1. Ti5In4Ga(110) in P4/mmm, tetragonal, 6.2-Å-thick slab: r2SCAN+D3(BJ)-ATM work function φ 4.19 eV
2. L21 MnRh2Al(110), 4.2-Å-thick slab: optB86b-vdW electronic DOS in a window of about ±0.2 eV centered on the Fermi energy 0.888 states/eV per atom, max. atomic spin moment m_s 3.750 Bohr magnetons
3. TaMoN in P4/nmm, tetragonal, Na replacing Mo, substitution level 1/8: r2SCAN+SOC electronic DOS in a window of about ±0.4 eV centered on the Fermi energy 0.326 states/eV per atom
4. chalcopyrite CuAlSe2 in I-42d, Ru substituting for Al, 1 in 10: HSE06 hybrid DFT total spin moment m_s of the cell 1 Bohr magnetons, max. atomic spin moment m_s 0.717 Bohr magnetons
5. Sc2ZnGa in P4/mmm, tetragonal, Pb replacing Ga, substitution level 1/8: r2SCAN meta-GGA substitutional energy 0.72 eV
6. CaMgAu2 in P4/mmm, tetragonal: DFT (PBEsol) wavenumber of the lowest-lying optical phonon at the Brillouin zone centre (negative if imaginary) 63.53 cm-1
7. Hf3TiP4 in P3m1, (11-20) surface, 3.6 Å film: DFT (PBEsol) work function φ 4.62 eV
8. Y5TiN6(010) in C2/m, monoclinic, 10.1-Å-thick slab: HISS+SOC work function φ 2.99 eV
9. CaNi4Sb2(101) in I4/mcm, tetragonal, 13.5-Å-thick slab: DFT-LDA (remark: doubtful: it includes the strain energy of another functional's geometry) surface formation energy 1.45 J/m2
10. Pt4Ni3Sn in I4/mmm, (100) surface, 3.9 Å film: PBEsol+DMFT maximum long-time d-shell magnetic moment in the paramagnetic phase 0.751 Bohr magnetons, largest equal-time local magnetic moment of any d shell 1.066 Bohr magnetons, m*/m_band 2.687
11. Li4Ba3Bi4 in C2/m, neutral Bi vacancy (6-fold site), 33-atom cell, from the pure elements: MACE-MPA-0 (machine-learned potential) defect formation enthalpy ΔH_f 2.39 eV
12. Sc6Ga2N in Fm-3m, Hg substituting for Ga, 1 in 8: r2SCAN+SOC electronic DOS in a window of about ±0.4 eV centered on the Fermi energy 0.835 states/eV per atom